tungsten sulfide selenide (P-3m1) by r2SCAN+rVV10 shifted to the HSE06 gap -> long-wavelength limit of the optical refractive index n∞ 3.41, ε∞ 11.6, RI at 589 nm 4.13, birefringence in the long-wavelength limit 0.699, birefringence at 589 nm 1.380, direct optical absorption onset E_onset at 1 μm⁻¹ 1.95 eV
FrK2Au3Bi2 (R-3m) by r2SCAN shifted to the HSE06 gap + SOC -> long-wavelength limit of the optical refractive index n∞ 3.37, ε∞ 11.4, RI at 589 nm 4.03, birefringence in the long-wavelength limit 0.022, birefringence at 589 nm 0.250, direct optical absorption onset E_onset at 1 μm⁻¹ 1.08 eV
Cr2ReO6 (P42/mnm) by r2SCAN+U shifted to the HSE06 gap -> long-wavelength limit of the optical refractive index n∞ 2.74, ε∞ 7.51, RI at 589 nm 3.04, birefringence in the long-wavelength limit 0.114, birefringence at 589 nm 0.214, direct optical absorption onset E_onset at 1 μm⁻¹ 1.86 eV
Cs3PrTm2Se6 (C2/m) by r2SCAN+rVV10 shifted to the HSE06 gap -> long-wavelength limit of the optical refractive index n∞ 2.28, ε∞ 5.21, RI at 589 nm 2.43, birefringence in the long-wavelength limit 0.075, birefringence at 589 nm 0.106, Abbe number (νd) 11
PbLuCuSe3 (Cmcm) by r2SCAN shifted to the HSE06 gap -> long-wavelength limit of the optical refractive index n∞ 3.08, ε∞ 9.52, RI at 589 nm 3.57, birefringence in the long-wavelength limit 0.129, birefringence at 589 nm 0.230, direct optical absorption onset E_onset at 1 μm⁻¹ 2.20 eV
Hg3BeSe4 (I-42m) by r2SCAN+rVV10 shifted to the HSE06 gap -> long-wavelength limit of the optical refractive index n∞ 3.02, ε∞ 9.10, RI at 589 nm 3.19, birefringence in the long-wavelength limit 0.084, birefringence at 589 nm 0.034, direct optical absorption onset E_onset at 1 μm⁻¹ 0.84 eV
strontium pyrosulfate (P-1) by r2SCAN shifted to the HSE06 gap -> long-wavelength limit of the optical refractive index n∞ 1.46, ε∞ 2.14, RI at 589 nm 1.47, birefringence in the long-wavelength limit 0.013, birefringence at 589 nm 0.013, Abbe number (νd) 75
RbLiCu2Cl4 (I222) by r2SCAN+rVV10 shifted to the HSE06 gap -> long-wavelength limit of the optical refractive index n∞ 1.73, ε∞ 3.01, RI at 589 nm 1.77, birefringence in the long-wavelength limit 0.018, birefringence at 589 nm 0.017, Abbe number (νd) 31
defect chalcopyrite CdIn2Se4 (I-4) by r2SCAN+rVV10 shifted to the HSE06 gap -> long-wavelength limit of the optical refractive index n∞ 2.58, ε∞ 6.67, RI at 589 nm 2.91, birefringence in the long-wavelength limit 0.015, birefringence at 589 nm 0.019, direct optical absorption onset E_onset at 1 μm⁻¹ 1.89 eV
KNbOBr2Cl2 (C2) by r2SCAN+rVV10 shifted to the HSE06 gap -> long-wavelength limit of the optical refractive index n∞ 2.02, ε∞ 4.09, RI at 589 nm 2.15, birefringence in the long-wavelength limit 0.230, birefringence at 589 nm 0.346, Abbe number (νd) 9.1
CuTaS3 (P21/m) by r2SCAN+rVV10 shifted to the HSE06 gap -> long-wavelength limit of the optical refractive index n∞ 3.34, ε∞ 11.2, RI at 589 nm 3.15, birefringence in the long-wavelength limit 0.739, birefringence at 589 nm 0.661, direct optical absorption onset E_onset at 1 μm⁻¹ 0.99 eV
Ca2LuNbO6 (P21/c) by r2SCAN shifted to the HSE06 gap -> long-wavelength limit of the optical refractive index n∞ 2.03, ε∞ 4.11, RI at 589 nm 2.07, birefringence in the long-wavelength limit 0.019, birefringence at 589 nm 0.021, Abbe number (νd) 32
La2ZnPtO6 (P21/c) by r2SCAN shifted to the HSE06 gap -> long-wavelength limit of the optical refractive index n∞ 2.29, ε∞ 5.25, RI at 589 nm 2.37, birefringence in the long-wavelength limit 0.025, birefringence at 589 nm 0.028, Abbe number (νd) 21
C14H17NO5 (P21) by r2SCAN+rVV10 shifted to the HSE06 gap -> long-wavelength limit of the optical refractive index n∞ 1.67, ε∞ 2.79, RI at 589 nm 1.70, birefringence in the long-wavelength limit 0.120, birefringence at 589 nm 0.132, Abbe number (νd) 34
lutetium sesquisulfide (R-3c) by r2SCAN shifted to the HSE06 gap -> long-wavelength limit of the optical refractive index n∞ 2.38, ε∞ 5.66, RI at 589 nm 2.49, birefringence in the long-wavelength limit 0.024, birefringence at 589 nm 0.028, Abbe number (νd) 16
C4H8Br2CuN2O4 (C2/c) by r2SCAN+rVV10 shifted to the HSE06 gap -> long-wavelength limit of the optical refractive index n∞ 1.86, ε∞ 3.45, RI at 589 nm 1.95, birefringence in the long-wavelength limit 0.484, birefringence at 589 nm 0.613, Abbe number (νd) 9.8